Simulation summary

- tetragonal (P42/nmc) ZrO2 with Mg on 3.12% of the cation sites and Nb on 6.25% of the cation sites, stress-free, one quasi-random Zr29Nb2MgO64 cell: r2SCAN+rVV10 effective coordination number of Nb 4.3, mean bond length of Nb 1.925 Å, effective coordination number of Zr 6.7, mean bond length of Zr 2.153 Å, effective coordination number of Mg 5.5, mean bond length of Mg 2.115 Å
- gadolinium and niobium co-doped tetragonal-phase Hf<sub>0.5</sub>Zr<sub>0.5</sub>O<sub>2</sub> (P42/nmc), at 12.5% and 12.5% of cation sites, respectively, stress-free, one quasi-random Hf12Zr12Gd4Nb4O64 cell: r2SCAN+rVV10 effective coordination number of Nb 4.3, mean bond length of Nb 1.916 Å, effective coordination number of O 3.1, mean bond length of O 2.127 Å
- polar Pca2₁ phase of Hf<sub>0.5</sub>Zr<sub>0.5</sub>O<sub>2</sub> with 6.25 cat.% Ca and 12.5 cat.% Nb, stress-free, one quasi-random Hf13Zr13Nb4Ca2O64 cell: r2SCAN+rVV10 effective coordination number of Nb 6.4, mean bond length of Nb 2.041 Å, effective coordination number of Hf 6.7, mean bond length of Hf 2.129 Å, effective coordination number of Zr 6.6, mean bond length of Zr 2.140 Å
- co-substituted orthorhombic HfO<sub>2</sub> (space group Pbcn, No. 60) with 3.12% Nb occupancy of the cation sites and 1.56% N occupancy of the anion sites, stress-free, one quasi-random Hf31NbO63N cell: r2SCAN+rVV10 effective coordination number of Nb 5.1, mean bond length of Nb 1.987 Å, effective coordination number of Hf 5.8, mean bond length of Hf 2.081 Å, effective coordination number of O 2.9, mean bond length of O 2.080 Å